First-principles data

CmPd₃ (#221), +3% uniaxial strain along [110] / PBEsol / V/N: 17.3 Å³ per atom
HfZrMo₄O₁₆ (#5), +1% biaxial strain in the (001) plane / PET-OMAD-S (machine-learned potential) / strain energy per atom: 1.492 meV atom⁻¹ / direction-averaged in-plane stress σip (positive for tension): 1.797 GPa